DFT results

crystal; symmetry; expt.; method; remark; result
BiHgO₂I; C2/c; -; DD-r²SCANH with spin-orbit coupling; -; lowest direct band-to-band transition energy minus band gap in DD-r2SCANH 0.07 eV
HfAgSn; F4̄3m; -; r²SCAN; -; magnetic moment 0.00 Bohr magnetons per atom
La₂CoCrO₆; P2₁/c; -; HSE06; -; "theoretical minimum direct energy gap 3.02 eV; D_calc 7.13 g/cm3"
KNaFeO3; Cmcm; -; r²SCAN+U; -; V/N 13.9 Å^3/atom
TlCrCl₃; C2/c; -; r²SCAN+rVV10; -; "D_calc 4.84 g/cm3; energy above the lowest-energy combination of other phases 1 meV atom⁻¹; E_coh 3.38 eV per atom"
alpha-uranium(VI) oxide; P3̄m1; -; r²SCAN+U; -; bulk modulus K 186 GPa
Na2FeCl4; Pbam; -; a study of an altermagnet's splitting in HSE06 (with r²SCAN+U's k-mesh correction); from a coarse k-mesh; average altermagnetic spin splitting (HSE06) 0.001 eV
cubic platinum dibismuthide; -; band gap 0 eV (β, a metal, no gap); r²SCAN+rVV10; -; theoretical VBM–CBM gap 0.00 eV
LiBaCa₃C₆N₃; R3m; -; r²SCAN; -; "D_calc 3.26 g/cm3; E_coh 5.59 eV per atom"
lead selenide; I4/mcm; "PbSe (Fm-3m): cohesive energy 523 kJ/mol (heats of formation); PbSe (rock salt, Fm-3m): density 8.3 g/cm³ (300 K)"; PBE; -; "D_calc 8.50 g/cm3; energy above the lowest-energy combination of other phases 206 meV atom⁻¹; E_coh 3.14 eV per atom; DOS(EF) 0.15 per eV per atom"
TlCuHfSe₃; Cmcm; -; r²SCAN+rVV10; -; "shear modulus of elasticity 27 GPa; E 69 GPa"
Li₂SiAs₂; Fdd2; -; r²SCAN; -; "D_calc 3.27 g/cm3; energy above the lowest-energy combination of other phases -7 meV atom⁻¹; E_coh 3.21 eV per atom"
Tl₅InTe₄; P1̄; -; r²SCAN+rVV10; -; bulk modulus K 20 GPa
Co₂BeSi; P2₁; -; r²SCAN; the magnetic order is undecided; "highest magnetic moment on any atom 0.80 μB; magnetic polarization J 0.29 T; absolute DOS spin polarization at EF 13 %; min(E_non-FM) − EFM 4 meV per magnetic atom"
RuBi4Br2; C2/m; -; HSE06; -; theoretical VBM–CBM gap 1.00 eV
NaTiOF₃; Cc; -; r²SCAN; -; "D_calc 3.02 g/cm3; energy above the lowest-energy combination of other phases 50 meV atom⁻¹; E_coh 5.25 eV per atom"